Computed values

## near-interfacial V_O defect containing 2 added F atoms, a-Al2O3 on a-In3GaZn2O8, 2.6 angstroms inside the In3GaZn2O8 (amorphous) from interface 1
r2SCAN meta-GGA results
remark: one site in one model; shallow levels aren't counted
stable charge across the gap of amorphous In3GaZn2O8: 0.00 e

## substitutional aluminum (Al_In) with additional hydrogen near the a-HfO2/a-In3GaZn2O8 heterointerface, 3.3 angstroms inside the In3GaZn2O8 (amorphous) from interface 1
r2SCAN meta-GGA results
remark: one site in one model; shallow levels aren't counted
stable charge across the gap of amorphous In3GaZn2O8: 1 e